DFT results

| Compound | Symmetry | Case | Theory | Lowest direct exciton binding energy [eV] | Lowest bright exciton energy [eV] | n_BSE(589 nm) | experiment |
|---|---|---|---|---|---|---|---|
| CaSiN2 | I-42d | - | HSE06+BSE | 0.629 | 4.947 | 2.247 | - |
| zircon-type YVO4 | - | +4.5% shear strain between [001] and [100] | HSE06+BSE | 1.051 | 4.057 | 2.102 | unstrained YVO4 (I41/amd): refractive index = 1.97 (at 800 nm) |